{"formula": "amorphous InGaZnO4 (cooled at 3 K/ps)", "case": "O atom (bonded to 1 In, 2 Ga and 1 Zn; 2.79 Å from the defect) at an O vacancy holding two H (charge +2; as one H on metal and a hydroxyl; the missing O was bonded to 3 Ga; nearest metals Ga at 1.6 Å, Ga at 2.1 Å, Ga at 2.7 Å, Ga at 2.9 Å and In at 3.4 Å)", "xc": "HSE06 on r2SCAN geometries", "remark": "such values missed their lab check; a learned potential made the glass; includes a lasting rearrangement of the glass; the sign means little, as η is near 1", "¹⁷O quadrupole coupling C_Q (eQV_zz/h) [MHz]": 3.06}